Calculated properties

At the r2SCAN+rVV10 level, ordered KNaSe₁.₅S₁.₅ (P2₁) shows a net magnetic moment μ of 0.00 μ_B/atom.
According to r2SCAN+rVV10, CrSeI (Pmmn) (remark: the magnetic order is undecided) has a net magnetic moment μ of 1.00 μ_B/atom.
According to DFT (r2SCAN), Ta₄GeP (P4/mcc) has a net magnetic moment μ of 0.00 μ_B/atom.
According to hybrid DFT (HSE06), NaHTeO3 (P-1) has a net magnetic moment μ of 0.00 μ_B/atom.
According to DFT (r2SCAN), YGaO₃ (yttrium gallium oxide) (R3c) has a net magnetic moment μ of 0.00 μ_B/atom.
According to r2SCAN+rVV10, Sc₂BeC₂ (scandium beryllium carbide) (I4/mmm) has a net magnetic moment μ of 0.00 μ_B/atom.
According to DFT (r2SCAN), Ti2Be (I4/mcm) has a net magnetic moment μ of 0.00 μ_B/atom.
At the DFT (r2SCAN) level, ThMnRh₂ intermetallic (Fm-3m) shows a net magnetic moment μ of 1.17 μ_B/atom.
According to r2SCAN+rVV10, ordered LiHg₀.₅Zn₀.₅ (Fm-3m) has a net magnetic moment μ of 0.00 μ_B/atom.
At the r2SCAN+rVV10 level, NaCaTaS4 (Pnma) shows a net magnetic moment μ of 0.00 μ_B/atom.
According to r2SCAN+rVV10, HfSiTe₄ (C2/m) has a net magnetic moment μ of 0.00 μ_B/atom.
According to DFT (r2SCAN), BaPt₂Cd₄ intermetallic (P4₂/mnm) has a net magnetic moment μ of 0.00 μ_B/atom.